{"compound": "the reactant complex of the gas-phase ligand exchange ReCl5 + Zn(C2H5)2 → Re(C2H5)Cl4 + Zn(C2H5)Cl", "system": "triplet", "method": "ωB97X-D3(BJ)", "Re-Cl distance (bond that the reaction breaks) [Å]": 2.31, "Re-Cl Mayer bond order (bond that the reaction breaks)": 0.96, "Zn-C distance (bond that the reaction breaks) [Å]": 1.97, "Zn-C Mayer bond order (bond that the reaction breaks)": 0.96, "Re-C distance (bond that the reaction forms) [Å]": 4.10, "Re-C Mayer bond order (bond that the reaction forms)": 0.00}
{"compound": "gas-phase abstraction pathway from ReCl5 + SiCl3 to ReCl4 + SiCl4", "method": "ωB97X-D3(BJ)", "Re-Cl distance (reacting bond in the first reactant) [Å]": 2.29, "Re-Cl Mayer bond order (reacting bond in the first reactant)": 1.04, "Hirshfeld charge on the Re in the first reactant [e]": 0.46}